DFT results

r2SCAN+rVV10//rev-vdW-DF2 gives the reaction IrCp(CO)2* → IrCp(CO)* + CO* on Ir(111) precovered with 5.6 NH per nm² (in-plane cell area 1.61 nm²) (remark: the same calculation in rev-vdW-DF2 missed its lab check on clean surfaces' barriers; the layer rearranges into a lower form than its reference; the layer has a lower arrangement that the search missed; counts from the reactant's rearranged layer; the top may be too high, as its layer is in a higher form than the reactant's; the search may have missed a lower arrangement of the layer) an intrinsic activation energy of the surface step, from the adsorbed reactant of 0.62 eV.

RPBE//rev-vdW-DF2 predicts that RuO4 on H-precovered Ru(10-15) (14.8 H/nm²) (in-plane cell area 1.35 nm²) (remark: the same calculation in rev-vdW-DF2 missed its lab check on clean surfaces; the layer rearranges into a higher form than its reference, and a lower one may exist; the layer has a lower arrangement that the search missed) has an adsorption energy E_ads (negative = bound) of -2.18 eV.

ωB97M-V/SMD//B3LYP-D4 predicts that the first intermediate in the aqueous cleavage of the Si-O bond of SiF3-OZr(OH)3 (a cluster model of a silicate of Zr) by water (3 further explicit waters, in pure water, associative path; at this point: adduct) has a bond order (Wiberg) of the Si–O linkage to the departing fragment of 0.74, an IAO charge on the central Si atom of 1.98 e and a leaving O atom charge (IAO) of -0.92 e.

DD-PBE0 on HSE06 geometries gives the O(P)–Cd(Ga) center in cubic gallium monophosphide (charge -1, spin 1/2, about C3v symmetry, nucleus: Ga with 4 P at 2.36 to 2.38 Å, 4.0 Å from the atom with the most spin, mean of 6 alike) (remark: this charge is never the stable one; probably depends on the cell's size; the isotropic part lacks core polarization) an isotropic hyperfine parameter a(⁶⁹Ga) of 115 MHz and a dipolar hyperfine coupling T(⁶⁹Ga) (A∥ = A_iso + 2T) of 2.77 MHz.